DFT results

K2Ca2Si2O7 (P-31m)
functional: DFT (r2SCAN)
depth of the in-gap state of the self-trapped hole: 2.23 eV
E_ST (hole): 0.79 eV

NiO/MgO/Pd(100) under 1.5% tensile strain
functional: PBE
surface work function: 4.36 eV
E_order: 29.8 meV
stress in the film: -6.08 N/m
ideal work of adhesion: 0.837 J/m²